{"compound": "freestanding nanosheet of polar Pmn2_1-phase HfO2 with (100) faces and 3 cation layers", "system": "indexed on a 3.4 × 5.1 × 3.8 Å cell, bare", "method": "r2SCAN+rVV10", "remark": "not checked against measurements; it may have no barrier to the lower form; only metastable", "surface stress along the cell's 5.13 Å edge (positive if tensile) [N/m]": 0.53, "surface stress perpendicular to the cell's 5.13 Å edge (positive if tensile) [N/m]": 3.96, "magnitude of the shear surface stress along the cell's 5.13 Å edge [N/m]": 1.58}
{"compound": "B-tantalum pentoxide", "system": "Gd substitutional on Ta (GdTa)", "method": "r2SCAN with HSE06 band edges + a polaron self-interaction correction", "remark": "a charge may not be stable; the host's gap is unsure; the carriers probably lie mostly on the host's atoms; 4f levels left out", "transition level above valence band (-1/-2) [eV]": 1.17, "transition level below conduction band (-1/-2) [eV]": 3.57}
{"compound": "a-In-Zn-O (cation ratio In:Zn = 1:5)", "system": "O atom (bonded to 4 Zn; 3.54 Å from the defect) at interstitial H (charge +1; as a hydroxyl; nearest metals Zn at 2.4 Å, Zn at 2.4 Å, Zn at 2.4 Å, Zn at 2.5 Å and Zn at 2.5 Å)", "method": "r²SCAN", "remark": "such values missed their lab check; a learned potential made the glass", "quadrupole coupling C_Q of ¹⁷O [MHz]": -1.42, "field-gradient asymmetry η": 0.23}
{"compound": "polar orthorhombic (Pca21) ZrO2 with Ti on 6.25% of the cation sites", "system": "stress-free, one quasi-random Zr30Ti2O64 cell", "method": "r²SCAN", "remark": "not checked against measurements", "mean optical permittivity": 5.13}
{"compound": "α-cristobalite SiO2(101) with 4.9 single silanols per nm²", "system": "N atom (in C6H19GaN3; bonded to H, 2 C and Ga; donating an H bond to O) of reacted Ga(NMe2)3 (turned into C6H19GaN3 (with H from the slab, on O)), coverage 0.61 per nm²", "method": "r2SCAN on r2SCAN+rVV10 geometries", "remark": "other products may be lower", "Bader charge of N (ground state) [e]": -1.21, "Bader charge of N (with the core hole, counting its charge) [e]": -1.22, "adsorbate's gain of Bader electrons with the core hole (which overstates the charge transfer)": 0.11}
{"compound": "H-adsorbed Cu(111) (θ = 1.5 H/nm², initially adsorbate-free surface)", "system": "removal of one surface atom as Cu(g), 0.66 nm² cell", "method": "r2SCAN+rVV10", "remark": "not checked against measurements; an upper bound", "removal energy (at the easiest site found, with any ligands taken from the surface) [eV]": 5.00}
{"compound": "free-standing (01-11) film of 6 cation layers cut from hexagonal (P-3m1) La2O3", "system": "indexed on a 3.9 × 3.9 × 6.1 Å cell, at -2% biaxial strain, bare", "method": "r2SCAN+rVV10", "remark": "not checked against measurements; the k-mesh can miss a band edge", "ionisation energy (mean of both faces) [eV]": 5.19, "electron affinity (mean of both faces) [eV]": 1.25, "calculated band gap (counting any surface states) [eV]": 3.94}
{"compound": "free pair of neutral selenium and silver atoms", "system": "lowest electronic state found, relative to the separate atoms", "method": "scalar-relativistic ωB97M-V", "remark": "not checked against measurements", "interaction energy (0.3 Å apart) [eV]": 9748.1, "interaction energy (0.35 Å apart) [eV]": 6549.0, "interaction energy (0.4 Å apart) [eV]": 4625.2, "interaction energy (0.45 Å apart) [eV]": 3289.1, "interaction energy (0.5 Å apart) [eV]": 2341.7, "interaction energy (0.6 Å apart) [eV]": 1283.1}